{"formula": "Ta", "sg": "Im-3m, No. 229", "case": "under a constant hydrostatic pressure of 8 GPa, in tension along [111], other stresses relaxed, stress and strain counted from the hydrostatic state", "xc": "r2SCAN", "enthalpy change ΔH at a tensile strain of 12.5% [meV atom⁻¹]": 130.5, "enthalpy change ΔH at a tensile strain of 15% [meV atom⁻¹]": 174.2, "enthalpy change ΔH at a tensile strain of 17.5% [meV atom⁻¹]": 225.0, "enthalpy change ΔH at a tensile strain of 20% [meV atom⁻¹]": 282.2}
{"formula": "Mo", "sg": "Im-3m", "case": "under a constant hydrostatic pressure of 4 GPa, in tension along [111], other stresses relaxed, stress and strain counted from the hydrostatic state", "xc": "r2SCAN", "enthalpy change ΔH at a tensile strain of 15% [meV atom⁻¹]": 211.4, "enthalpy change ΔH at a tensile strain of 17.5% [meV atom⁻¹]": 272.2, "enthalpy change ΔH at a tensile strain of 20% [meV atom⁻¹]": 338.3, "enthalpy change ΔH at a tensile strain of 22.5% [meV atom⁻¹]": 408.1, "enthalpy change ΔH at a tensile strain of 25% [meV atom⁻¹]": 479.8, "enthalpy change ΔH at a tensile strain of 27.5% [meV atom⁻¹]": 549.1}
{"formula": "Al1 N1", "sg": "P63mc, No. 186", "case": "wurtzite structure, under a constant hydrostatic tension of 2 GPa, in tension along [2-1-10], other stresses relaxed, stress and strain counted from the hydrostatic state", "xc": "r2SCAN", "enthalpy change ΔH at a tensile strain of 15% [meV atom⁻¹]": 189.4, "enthalpy change ΔH at a tensile strain of 17.5% [meV atom⁻¹]": 243.4, "enthalpy change ΔH at a tensile strain of 18.2% [meV atom⁻¹]": 257.9, "enthalpy change ΔH at a tensile strain of 18.8% [meV atom⁻¹]": 270.7}